Simulation summary

r2SCAN+rVV10 run on Sn₄O₃S (space group R3) finished: enthalpy of formation = -1.1 eV/atom
DFT-r2SCAN run on CaZnO₂ (space group Pnma) finished: enthalpy of formation = -2.4 eV/atom
r2SCANh run on NaNbO3 (space group Cmc21) finished: enthalpy of formation = -2.7 eV/atom; vs observed: NaNbO3 (orthorhombic, Pbcm): formation enthalpy -1287 kJ/mol, or -2.668 eV/atom (298 K)
r2SCAN+rVV10 run on Zn(C2H3O2)2·2H2O (space group C2/c) finished: enthalpy of formation = -0.9 eV/atom
r2SCAN+U run on maricite NaNiPO4 (space group Pnma) finished: enthalpy of formation = -2.2 eV/atom
HSEsol run on CuZn2Te2I (space group P3m1) finished: enthalpy of formation = -0.5 eV/atom
DFT-r2SCAN run on Li₂BaY₂ZrTe₅ (space group P3m1) finished: enthalpy of formation = -1.4 eV/atom
HSE06+D3 run on Ag₂PdO₂ (space group Immm) finished: enthalpy of formation = -0.2 eV/atom
DFT-r2SCAN run on Rb2W3Mo3Te3Se3 (space group P-6) finished: enthalpy of formation = -0.6 eV/atom
r2SCAN+U run on Be19CrO20 (space group P42/mmc) finished: enthalpy of formation = -3.0 eV/atom
DFT-r2SCAN run on CsNaV₂O₆ (space group C2/c) finished: enthalpy of formation = -2.5 eV/atom
DFT-r2SCAN run on RuRh₂Si₄ (space group I4₁/a) finished: enthalpy of formation = -0.7 eV/atom
r2SCAN+rVV10 run on Na₃W₂O₇ (space group Cmc2₁) finished: enthalpy of formation = -2.3 eV/atom
DFT-r2SCAN run on Pb2Ta2O7 (space group Cmc21) finished: enthalpy of formation = -2.5 eV/atom
DFT-r2SCAN run on TbB₃O₆ (space group C2) finished: enthalpy of formation = -2.9 eV/atom
DFT-r2SCAN run on HfZrN2 (space group P63/mmc), no spin finished: enthalpy of formation = -2.0 eV/atom